With MS1, we obtain for FrScTe2 (P6_3/mmc) (remark: doubtful: it includes the strain energy of another functional's geometry) a formation enthalpy of -1.30 eV atom⁻¹.